Simulation summary

HSE06 gives Ti5Fe [P4/mmm, tetragonal] a density of states within about 0.2 eV of the Fermi energy of 0.744 states/eV per atom, a Hill shear modulus of 76.28 GPa, a modulus of elasticity (Hill average) of 193.3 GPa, an elastic stiffness c11 of 276.7 GPa, an elastic stiffness c12 of 58.07 GPa and an elastic stiffness c13 of 94.29 GPa. PET-OMat-S (machine-learned potential) predicts that CaCuAsN [P4/nmm, tetragonal] has a lowest Γ-point phonon frequency excluding acoustic modes (imaginary reported as negative) of 74.32 cm⁻¹. PBEsol gives SrAgO2 [C2/m, monoclinic] (under uniaxial strain of -1.2% in the [001] direction) an energy relative to the unstrained structure of 0.609 meV atom⁻¹ and a tension-positive uniaxial stress of -1.075 GPa. r2SCAN gives SrCu3O4 [Cmmm, orthorhombic] a largest Sr–ligand distance in the first coordination shell of 2.639 angstrom. r2SCAN predicts that CaO2 [Pna21, orthorhombic] ((001) in-plane biaxial strain of -2%) has an ε(0) of 8.7. RPA@r2SCAN predicts that SbOBr [P4/nmm] has an enthalpy of formation of -1.12 eV per atom. SevenNet-l3i5 (machine-learned potential) predicts that YScAg [I4mm, tetragonal] has an average volume per atom of 24.6 Å³/atom. r2SCAN predicts that Pd5Cu [P-62m, hexagonal] has a 300 K lattice-scattering resistivity in the basal plane of 35.63 μΩ cm, a phonon contribution to the c-axis resistivity at 300 K of 43.59 μΩ cm, an electron-phonon coupling strength λ of 0.507 and a mean free path of electrons at 300 K of 3.716 nm.